Computed values

- LaAuSO2 (P2_1, no. 4): PBEsol total (electronic + ionic) dielectric constant 13.1
- LaSbO4 (I41/a): r2SCAN+D3(BJ)-ATM total (electronic + ionic) dielectric constant 18.5
- PbLa2SnO6 (R3, no. 146): r2SCAN total (electronic + ionic) dielectric constant 22.3
- SrBeSbH (P3m1): AM05 total (electronic + ionic) dielectric constant 14.2
- MgCd3Zn2Se6 (P1, no. 1): r2SCAN total (electronic + ionic) dielectric constant 9.3
- Na2CaSnSTe3 (Cm, no. 8): r2SCAN total (electronic + ionic) dielectric constant 6.9
- Mg5SSe4 (R3m): PBEsol total (electronic + ionic) dielectric constant 7.2
- Pb3Zr2HfO9 (P3m1): PBEsol total (electronic + ionic) dielectric constant 47.6